Within GGA-PBE, alpha-Sn [Fd-3m, no. 227] is found to have a density of states within about 0.2 eV of the Fermi level of 0.061 states/eV per atom.
beta-WB was studied in MS2, where its density of states within about 0.2 eV of the Fermi level equals 0.396 states/eV per atom and its mean Fermi velocity equals 6.705 10⁵ m/s.
Fe3In2 [R-3m] was studied in vdW-DF-C09, where its density of states within about 0.2 eV of the Fermi level equals 0.860 states/eV per atom, its spin polarisation near the Fermi level equals -48.04 % and its largest spin moment on one atom equals 2.007 μB.
orthorhombic HfTiSiGe [Pmm2, no. 25] was studied in GGA-PBEsol, where its density of states within about 0.2 eV of the Fermi level equals 0.444 states/eV per atom.
Within GGA-PBE, epsilon-TiO (remark: doubtful) is found to have a density of states within about 0.2 eV of the Fermi level of 0.146 states/eV per atom.
trigonal InGaNAs [P3m1, no. 156] was studied in PBE+D3(BJ), where its density of states within about 0.2 eV of the Fermi level equals 0.109 states/eV per atom.
monoclinic Ga₃PNSb [Cm, no. 8] was studied in LDA, where its density of states within about 0.2 eV of the Fermi level equals 0.122 states/eV per atom.
trigonal SnTi₃C₂Ge₂ [P3m1, no. 156] was studied in GGA-PBE, where its density of states within about 0.2 eV of the Fermi level equals 0.500 states/eV per atom.
Within GGA-PBE, hexagonal MoC [P6₃/mmc, no. 194] is found to have a density of states within about 0.2 eV of the Fermi level of 0.380 states/eV per atom and a mean Fermi velocity of 3.594 10⁵ m/s.
tetragonal Ta₃W₂Pt₅ [P4/mmm, no. 123] (biaxial ε∥ = -1.5%, (001) plane) was studied in PBE+rVV10L, where its density of states within about 0.2 eV of the Fermi level equals 0.702 states/eV per atom, its energy relative to the unstrained cell equals 10.71 meV/atom and its mean in-plane stress, positive in tension equals -7.081 GPa.
Within r²SCAN, trigonal BaGeCO [P3m1, no. 156] (at the lattice parameters of PbGeCO) is found to have a density of states within about 0.2 eV of the Fermi level of 0.988 states/eV per atom and a mean Fermi velocity of 2.233 10⁵ m/s.
tetragonal SrPbRu₂O₆ [I-42m, no. 121] (biaxial ε∥ = +1.6%, (100) plane) was studied in GGA-PBE, where its density of states within about 0.2 eV of the Fermi level equals 0.476 states/eV per atom, its spin polarisation near the Fermi level equals -34.48 %, its largest spin moment on one atom equals 1.278 μB, its energy relative to the unstrained cell equals 4.579 meV/atom and its mean in-plane stress, positive in tension equals 3.906 GPa.
HFeSe2 [Pnnm] (+2% biaxial strain in the (001) plane) was studied in GGA-PBE, where its density of states within about 0.2 eV of the Fermi level equals 0.547 states/eV per atom, its spin polarisation near the Fermi level equals -23.95 %, its largest spin moment on one atom equals 0.966 μB, its energy relative to the unstrained cell equals 6.288 meV/atom and its mean in-plane stress, positive in tension equals 3.022 GPa.
W3Pt [Cmmm] (at 4.5 GPa) was studied in GGA-PBE, where its density of states within about 0.2 eV of the Fermi level equals 0.534 states/eV per atom and its mean Fermi velocity equals 5.670 10⁵ m/s.
Within GGA-PBE, orthorhombic RuPdZn₂ [Pmm2, no. 25] is found to have a density of states within about 0.2 eV of the Fermi level of 0.705 states/eV per atom and a mean Fermi velocity of 3.686 10⁵ m/s.
L10 PdZn was studied in GGA-PBE, where its density of states within about 0.2 eV of the Fermi level equals 0.210 states/eV per atom and its mean Fermi velocity equals 11.54 10⁵ m/s.
Within GGA-PBEsol, orthorhombic MnPtTe₂ [Imm2, no. 44] (biaxial ε∥ = +1.2%, (001) plane) is found to have a density of states within about 0.2 eV of the Fermi level of 0.607 states/eV per atom, a spin polarisation near the Fermi level of -11.28 %, a largest spin moment on one atom of 3.471 μB, an energy relative to the unstrained cell of 1.865 meV/atom and a mean in-plane stress, positive in tension of 1.268 GPa.
monoclinic MoCrB₈ [C2/m, no. 12] (uniaxially strained by -0.8% along [010]) was studied in GGA-PBEsol, where its density of states within about 0.2 eV of the Fermi level equals 0.095 states/eV per atom, its energy relative to the unstrained cell equals 0.791 meV/atom and its uniaxial stress, positive in tension equals -3.703 GPa.
Within LDA, rhombohedral SbAlNP [R3m, no. 160] is found to have a density of states within about 0.2 eV of the Fermi level of 0.225 states/eV per atom and a mean Fermi velocity of 12.92 10⁵ m/s.
cubic PtMg₂ [Fm-3m, no. 225] (at the lattice parameters of PtIn₂) was studied in GGA-PBEsol, where its density of states within about 0.2 eV of the Fermi level equals 0.303 states/eV per atom and its mean Fermi velocity equals 9.758 10⁵ m/s.
Within GGA-PBE, a sheet of VHfS₂Se₂ (biaxial strain ε∥ = +1.5%) (remark: doubtful) is found to have a density of states within about 0.2 eV of the Fermi level of 0.514 states/eV per atom, a largest spin moment on one atom of 1.183 μB, an energy relative to the unstrained cell of 3.679 meV/atom and a mean in-plane stress, positive in tension of 1.110 N/m.
Within LDA, monoclinic IrRu₃Si₄ [Pm, no. 6] is found to have a density of states within about 0.2 eV of the Fermi level of 0.493 states/eV per atom.
Within LDA, Zr₂InC MAX phase [P6₃/mmc, no. 194] is found to have a density of states within about 0.2 eV of the Fermi level of 0.287 states/eV per atom.
Within GGA-PBEsol, rhombohedral Mo₂N [R-3m, no. 166] (at the lattice parameters of Ti₂N) is found to have a density of states within about 0.2 eV of the Fermi level of 0.625 states/eV per atom and a mean Fermi velocity of 4.671 10⁵ m/s.